## Sr$_{6}$Mn$_{3}$SnO$_{14}$ (strontium manganese tin oxide) (space group Amm2)
PBE+U results
largest spin moment on one atom: 3.270 μB